Computed values

formula	system	theory	remark	standard Gibbs energy change at 25 °C [kJ/mol]
aqueous conversion of [Ca(C2H6O7P2)(H2O)5] (capped trigonal prismatic, singlet, ligand bound by 2 phosphoryl O, protonated at alcohol O and phosphoryl O ×2) to [Ca(C2H6O7P2)(H2O)4] (octahedral, singlet, ligand bound by 2 phosphoryl O, protonated at alcohol O and phosphoryl O ×2)	balanced by liquid water; ligand, in any protonation state: 1-hydroxyethane-1,1-diphosphonate	ωB97M-V/SMD//B3LYP-D4 with no outer waters	not checked against measurements	15.3